How well do first-principles methods describe arsenolite (As4O6)?

### Density
| source | value | notes |
|---|---|---|
| r2SCAN+D3(BJ) | 4.048 g/cm³ | calculated |
| r²SCAN | 3.72 g/cm³ | calculated |
| r2SCAN+D4 | 3.96 g/cm³ | calculated |
| HSE06+D3 | 4.06 g/cm³ | calculated |
| r2SCAN+rVV10 | 4.03 g/cm³ | calculated |
| expt. | 3.86 g/cm³ | arsenolite, 298 K |
| expt. | 3.87 g/cm³ | arsenolite, 298 K, X-ray density |

### Formation energy
| source | value | notes |
|---|---|---|
| r2SCAN+rVV10 | -1.292 eV/atom | calculated |
| HSE06+D3 | -1.185 eV/atom | calculated |
| r²SCAN | -1.262 eV/atom | calculated |
| r2SCAN+D4 | -1.283 eV/atom | calculated |
| expt. | -1313.9 kJ/mol, or -1.3618 eV/atom | formation enthalpy, octahedral, 298 K |
| expt. | -1313.9 kJ/mol, or -1.3618 eV/atom | formation enthalpy, cubic, 298 K |